Within r2SCAN and r2SCAN+rVV10, AgIn5S4Se4 (space group P-42m) (remark: signs depend on the cell's orientation) is found to have an ions' part of the Pockels coefficient (r41) of -1.45 pm/V and an ions' part of the Pockels coefficient (r63) of -1.41 pm/V.
SSe2TeZn4 (space group I-42m) was studied in DFT-r2SCAN (remark: signs depend on the cell's orientation), where its ions' part of the Pockels coefficient (r63) equals -0.24 pm/V and its ions' part of the Pockels coefficient (r41) equals -0.25 pm/V.
CaO4Sr (space group C2) was studied in DFT-r2SCAN (remark: signs depend on the cell's orientation), where its ions' part of the Pockels coefficient (r32) equals 0.08 pm/V, its ions' part of the Pockels coefficient (r43) equals -0.03 pm/V, its ions' part of the Pockels coefficient (r63) equals -0.05 pm/V, its ions' part of the Pockels coefficient (r52) equals 0.00 pm/V, its ions' part of the Pockels coefficient (r22) equals -0.59 pm/V and its ions' part of the Pockels coefficient (r41) equals 0.21 pm/V.
Within DFT-r2SCAN, B3CsO7Si (space group Pna21) (remark: signs depend on the cell's orientation) is found to have an ions' part of the Pockels coefficient (r33) of -0.51 pm/V, an ions' part of the Pockels coefficient (r23) of 0.47 pm/V, an ions' part of the Pockels coefficient (r42) of 0.27 pm/V, an ions' part of the Pockels coefficient (r51) of 0.36 pm/V and an ions' part of the Pockels coefficient (r13) of 0.34 pm/V.